Simulation summary

At the ωB97M-V without VV10//ωB97X-D3(BJ) level, gaseous Ga(NHMe) (name: (methylamido)gallium) shows a net dipole moment of 0.73 D.